Calculations on the (10-10) surface of thallium nitrite (TlNO2) in P3_121 (15.9 Å film) with r²SCAN+rVV10 (remark: doubtful: the cells may differ in a second way, such as a distortion that only some of them made, so their differences needn't come from the stated change) yield a VBM depth below vacuum of 5.44 eV.
With HISS, we obtain for the (110) surface of Rb2TeO2F4 in C2/m (20.7 Å film) a VBM depth below vacuum of 7.71 eV.